crystal, symmetry, case, method, work function [eV]
Ti-Ta-Mn compound Ti3TaMn2, -, "(101) thin film, roughly 11 angstroms thick, using the ordered phase's crystallographic axes, outermost manganese atoms replaced by rhenium", r²SCAN, 4.05
hafnium niobium carbide Hf4NbC5, "I4/m, No. 87", "(100) slab, 14.5 Å thick film", r²SCAN, 3.60
TiTa2Si2, P4/mbm, "(100) surface, 9.9 Å film", HSE, 4.23
tungsten vanadium oxide WV2O6, "P42/mnm, No. 136", "(001) slab, 8.6 Å thick film", r²SCAN, 3.88
Nb3TiCN3, "R3m, No. 160", "(11-20) slab, 7.7 Å thick film", r²SCAN, 3.51
SrRh2B2, Fddd, "(010) surface, 9.3 Å film", r²SCAN, 3.80
Ti6AuAs2, P-62m, "(10-10) surface, 6.1 Å film", HSE, 4.05
indium gallium aluminum nitride InGaAl2N4, "C2/m, No. 12", "(010) slab, 4.5 Å thick film", LDA, 4.86
Ru-Rh-Co-Al compound RuRhCoAl, "P3m1, No. 156", "(11-20) slab, 8.2 Å thick film", r²SCAN, 4.31
palladium telluride Pd2Te3, "R-3m, No. 166", "(11-20) slab, 4.0 Å thick film", GGA-PBEsol, 4.83
chromium aluminum carbide (Cr2AlC), "R3m, No. 160", "(11-20) slab, 8.4 Å thick film", GGA-PBEsol, 4.14
Mg-Au-Zn compound Mg6AuZn, "I4/mmm, No. 139", "(100) slab, 11.4 Å thick film", r²SCAN, 3.93